γ-CuTi-type AgZr, (100) surface plane, film 3.4 angstroms in thickness / MEAM (force field) / surface energy σ 1.57 J m-2
ZnO in F-43m, (110) surface, 8.2 Å film / MACE-MPA-0+D3(BJ) (machine-learned potential) / surface energy σ 1.26 J m-2
ZrRuN2 in R-3m, (11-20) surface, 8.2 Å film / DFT (PBEsol) / surface energy σ 3.14 J m-2
WC-type NbN, (112̄0) surface plane, film 8.8 angstroms in thickness / PET-MAD-S 1.6 (machine-learned potential) / surface energy σ 3.31 J m-2
Si₂CGe in Pmn2₁, orthorhombic, (100) surface plane, film 9.9 angstroms in thickness / DFT (PBEsol) / surface energy σ 0.68 J m-2
MnP-type NiSi, (001) surface plane, film 11.0 angstroms in thickness / DFT (PBE) (remark: doubtful: it includes the strain energy of another functional's geometry) / surface energy σ 2.04 J m-2
ordered Zr₀.₅Ti₀.₅O₂ in C2/m, monoclinic, (001) surface plane, film 13.0 angstroms in thickness / DFT (PBEsol) / surface energy σ 0.57 J m-2
SnSiO4 in Pmn21, (100) surface, 7.5 Å film / PBE+D3(BJ) (remark: doubtful: it includes the strain energy of another functional's geometry) / surface energy σ 1.75 J m-2
CdPbSSe in R3m, rhombohedral, (112̄0) surface plane, film 6.1 angstroms in thickness / DFT-LDA (remark: doubtful: it includes the strain energy of another functional's geometry) / surface energy σ 0.54 J m-2
Pt3Se4Te2 in C2/m, (010) surface, 3.9 Å film / DFT (PBE) / surface energy σ 0.37 J m-2
ordered ZnS₀.₄Se₀.₄Te₀.₂ in R3m, rhombohedral, (112̄0) surface plane, film 8.1 angstroms in thickness / MACE-MPA-0 (machine-learned potential) / surface energy σ 0.24 J m-2
PbSO₃ in Pnma, orthorhombic, (001) surface plane, film 13.5 angstroms in thickness / DFT-LDA (remark: doubtful: it includes the strain energy of another functional's geometry) / surface energy σ 0.38 J m-2
MoNbAs₄ in C2/m, monoclinic, (100) surface plane, film 12.6 angstroms in thickness / DFT (PBE) / surface energy σ 0.20 J m-2
BeZnSe2 in I-42d, (110) surface, 5.8 Å film / PBEsol+D3(BJ) (remark: doubtful: it includes the strain energy of another functional's geometry) / surface energy σ 0.90 J m-2
V₂Hf₂CN₃ in C2/m, monoclinic, (010) surface plane, film 6.1 angstroms in thickness / PET-MAD-S 1.6 (machine-learned potential) / surface energy σ 2.74 J m-2
ordered Ga₀.₄Al₀.₆As₀.₈Sb₀.₂ in R3m, rhombohedral, (112̄0) surface plane, film 4.1 angstroms in thickness / PBE+D3(BJ) (remark: doubtful: it includes the strain energy of another functional's geometry) / surface energy σ 0.68 J m-2
AlGa₂SbAs₂ in Imm2, orthorhombic, (100) surface plane, film 8.3 angstroms in thickness / revTPSS (remark: doubtful: it includes the strain energy of another functional's geometry) / surface energy σ 0.57 J m-2
L12 AgPt3 in Pm-3m, (111) surface, 4.5 Å film / WC (remark: doubtful: it includes the strain energy of another functional's geometry) / surface energy σ 1.57 J m-2
AuMg₅ in R32, rhombohedral, (101̄0) surface plane, film 4.6 angstroms in thickness / DFT (PBE) / surface energy σ 0.76 J m-2
rock salt EuO, (110) surface plane, film 8.8 angstroms in thickness / DFT (PBEsol) / surface energy σ 1.25 J m-2
Ga₂NP in P3m1, trigonal, (112̄0) surface plane, film 3.5 angstroms in thickness / r2SCAN meta-GGA (remark: doubtful: it includes the strain energy of another functional's geometry) / surface energy σ 0.38 J m-2
C14 Laves phase Cu₃Mg₂Si, (101̄0) surface plane, film 8.6 angstroms in thickness / PET-MAD-S 1.6 (machine-learned potential) / surface energy σ 1.39 J m-2
Hf3Ti2N5 in C2/m, (100) surface, 18.2 Å film / r2SCAN meta-GGA (remark: doubtful: it includes the strain energy of another functional's geometry) / surface energy σ 2.64 J m-2
GaP, (110) surface plane, film 3.9 angstroms in thickness / DFT-LDA (remark: doubtful: it includes the strain energy of another functional's geometry) / surface energy σ 0.78 J m-2; vs lab value: surface energy 1.5 J/m² (single crystal, (110) face, indentation bend fracture)
Mg in R3̄m, rhombohedral, (112̄0) surface plane, film 9.6 angstroms in thickness / DFT-LDA / surface energy σ 0.94 J m-2; vs lab value: Mg (P63/mmc): mean surface energy 0.79 J/m²
B2 AgSc, (110) surface plane, film 9.6 angstroms in thickness / DFT (PBEsol) / surface energy σ 1.28 J m-2
ordered Ge₀.₅Si₀.₅O₂ in Cmmm, orthorhombic, (010) surface plane, film 12.3 angstroms in thickness / DFT (PBEsol) / surface energy σ 1.12 J m-2
Cu2O in Pn-3m, (111) surface, 9.8 Å film / DFT-LDA (remark: doubtful: it includes the strain energy of another functional's geometry) / surface energy σ 1.37 J m-2
NiS2 in Pnma, (001) surface, 8.3 Å film / DFT (PBE) / surface energy σ 0.33 J m-2
tetragonal WSi₂, (001) surface plane, film 15.6 angstroms in thickness / DFT (PBEsol) / surface energy σ 2.82 J m-2
WTa in P2/m, monoclinic, (100) surface plane, film 9.4 angstroms in thickness / DFT (PBE) / surface energy σ 3.15 J m-2
Sr₂KAsI₂ in P6̄m2, hexagonal, (112̄0) surface plane, film 6.7 angstroms in thickness / PET-MAD-S 1.6 (machine-learned potential) / surface energy σ 0.46 J m-2